According to SevenNet-0 (machine-learned potential), the strontium zirconium lead oxide Sr2ZrPbO6 (#87) has a min. optical phonon freq. at Γ (imag. as negative) of -113.1 cm⁻¹.

At the r²SCAN level, the Cr-Pt compound CrPt7 (#139) (+1.5% [001] uniaxial strain) shows a DOS within ~0.2 eV of E_F of 1.332 states/eV per atom, a spin polarization ratio near the Fermi energy of 34.75 %, a largest local spin magnetic moment μ_spin of 3.144 Bohr magnetons and a uniaxial tensile stress (negative in compression) of 2.820 GPa.

According to rigid-ion Morse (force field), ordered Sr0.5Ca0.5O (#164) has an average volume per atom of 15.3 Å^3/atom.

At the HSE06 level, the Ti-V-Pt compound Ti2VPt (#40) shows a DOS within ~0.2 eV of E_F of 0.593 states/eV per atom.

At the EAM (force field) level, CoNi5 (Cmmm) shows an incompressibility of 180 GPa.

At the r²SCAN+rVV10 level, GeSi2C2 (#160) shows a DOS within ~0.2 eV of E_F of 0.109 states/eV per atom.

At the HSE06+D3 level, C2H10BN (P21/c) shows an electron effective mass m* of 1.55 m_0.

According to PBEsol, the Ta-Fe-Co compound Ta2Fe3Co (#194) has an average volume per atom of 12.4 Å^3/atom.

According to PBEsol, Ni3Sn-type Ti3In (+0.5% (0001) biaxial strain) has a calculated E_g of 0.00 eV.

According to DD-r²SCANH, Sc2GeO5 (C2/c) (-1% uniaxial strain along [010]) has a calculated minimum vertical band gap of 7.585 eV.

At the PBEsol level, ordered EuS0.5Te0.5 (#123) (+2% [100] uniaxial strain) shows an average volume per atom of 28.5 Å^3/atom.

According to LDA, HfV2SSe5 (P3m1) (remark: doubtful: it includes the strain energy of another functional's geometry) has an E_form of -0.87 eV per atom.